First-principles data

When a complex of an O-site vacancy and Sc replacing Hf (VO–ScHf) in baddeleyite-type HfO2 (4-fold Hf-coordinated O site, mean distance 2.20 Å, total magnetic moment 1 μB for q = 0 and 0 μB for q = -1, metastable configuration for q = 0) is calculated with HSE (remark: such energies were too low in their lab check), the vertical emission energy if radiative (electron capture at charge 0) is 0.74 eV and the vertical photoionization energy (electron release from charge -1) is 2.71 eV. We ran DD-r²SCAN on Mo replacing Al (MoAl) in wurtzite AlN (total spin moment of 2 μB in the +1 charge state and 1 μB in the 0 charge state) (remark: the spin is unsure; a lower electronic state was found; such values missed their lab check) and found that its vertical emission energy if radiative (electron capture at charge +1) is 1.55 eV, its vertical photoionization energy (electron release from charge 0) is 3.08 eV, its vertical emission energy if radiative (hole capture at charge 0) is 3.56 eV and its vertical photoionization energy (hole release from charge +1) is 5.10 eV. We ran HISS on a complex of Hf replacing Si and F replacing O (HfSi–FO) in α-quartz SiO2 in P3_221, no. 154 (M_tot = 0 μ_B at q = +1, M_tot = 1 μ_B at q = 0, metastable state at q = 0) (remark: it has rearranged away from the named sites; one charge is never the lowest (negative U); such values missed their lab check) and found that its vertical emission energy if radiative (electron capture at charge +1) is 0.21 eV, its vertical photoionization energy (electron release from charge 0) is 4.04 eV, its vertical emission energy if radiative (hole capture at charge 0) is 4.94 eV and its vertical photoionization energy (hole release from charge +1) is 8.77 eV. We ran r²SCAN on a complex of a N-site vacancy and As replacing N (VN–AsN) in wurtzite GaN (total spin moment of 1 μB in the +2 charge state and 0 μB in the +1 charge state) (remark: one charge is never the lowest (negative U); one charge would lose its carrier to a band; such energies were too low in their lab check) and found that its vertical emission energy if radiative (electron capture at charge +2) is 1.75 eV and its vertical photoionization energy (hole release from charge +2) is 0.61 eV.